Calculated properties

- Au4In4Bi3Sb (space group Cm), neutral V_Au defect (next to 4 Bi, 3 In and 1 Sb), 36-atom cell: r2SCAN DOS within ~0.4 eV of E_F 0.409 states/eV per atom
- Ba2GeAs2 (space group P2_1/c): HSEsol theoretical band gap 0.91 eV
- PdPt3Ge2 (space group Pmc2_1): optB88-vdW (remark: doubtful: it includes the strain energy of another functional's geometry) formation enthalpy -0.29 eV per atom
- TiTa2NbC4 (space group I-4m2): PET-OMat-S (machine-learned potential) elastic constant C44 144.2 GPa, Poisson's ratio (Voigt–Reuss–Hill average) 0.251, longitudinal sound velocity v_l (polycrystalline) 7.162 km s⁻¹, S-wave velocity of the polycrystalline material 4.128 km s⁻¹, θ_D from elastic constants 612.5 K